Calculated properties

crystal & system & functional & remark & ¹¹⁵In quadrupole coupling C_Q (eQV_zz/h) [MHz] & η (EFG) \\
\hline
low-density amorphous structure of InGaZnO$_{4}$ at 5.53 grams per cubic centimetre & In atom (with a share of the trapped electrons; neighbours O at 2.07, 2.19 and 2.23 Å; nearest metal In at 2.93 Å; 2.23 Å from the defect) at an O vacancy holding one H (charge -1; as H on metal; the missing O was bonded to 3 In and 1 Ga; nearest metals Ga at 2.0 Å, In at 2.2 Å, In at 2.3 Å, In at 2.7 Å and In at 3.0 Å) & HSE06 on r²SCAN geometries & such values missed their lab check, which had only other elements; a learned potential made the glass; metals trap two of the electrons, and in HSE06 such forms are almost never as stable as charge +1 & -402 & 0.37 \\